First-principles data

We ran Stillinger-Weber (force field) on Cd₂SSe [I4̄2d] and found that its elastic stiffness constant C44 is 40.77 GPa, its polycrystalline Poisson's ratio ν (Hill average) is 0.240, its polycrystalline P-wave velocity is 4.448 km s⁻¹, its vt (polycrystal) is 2.603 km s⁻¹ and its elastic Debye temperature θD is 289.2 K.
When La2Ni3Ge [P-6m2] is calculated with PET-OMat-S (machine-learned potential), the elastic stiffness constant C44 is 27.76 GPa, the polycrystalline Poisson's ratio ν (Hill average) is 0.354, the polycrystalline P-wave velocity is 4.171 km s⁻¹, the vt (polycrystal) is 1.980 km s⁻¹ and the elastic Debye temperature θD is 243.6 K.